Within r2SCAN+D3(BJ)+SOC, Pt₅SSe₈Te (P3m1, no. 156) is found to have a DOS near E_F (about ±0.4 eV) of 0.252 states/eV per atom.
A neutral Pt interstitial in Sr2Ir3PtGa4 (P-4m2) (30-atom cell) was studied in r2SCAN, where its DOS near E_F (about ±0.4 eV) equals 0.352 states/eV per atom.